Within rev-vdW-DF2, ordered Zr₀.₅Ti₀.₅Ta₅ (space group C2/m) is found to have an electronic density of states near the Fermi level (within about 0.4 eV) of 1.397 states/eV per atom.
Within r2SCAN, Sc₄NbV₃Si₄ (space group I4̄2m) is found to have an electronic density of states near the Fermi level (within about 0.4 eV) of 0.609 states/eV per atom, a spin polarisation in the vicinity of the Fermi level of 9.00 % and a largest single-site spin moment (m_max) of 0.419 μB.